Calculations on CaZnGa2Al (space group I-4m2) (+3% biaxial strain in the (001) plane) with GGA-PBEsol yield a lowest optical phonon at the zone centre (negative if imaginary) of 67.87 cm⁻¹. Calculations on MgLaNi2P2 (space group P-3m1) ((11-20) in-plane biaxial strain of -1.5%) with MACE-MPA-0 (machine-learned potential) yield an energy relative to the unstrained cell of 3.961 meV/atom and a mean in-plane stress, positive in tension of -2.624 GPa.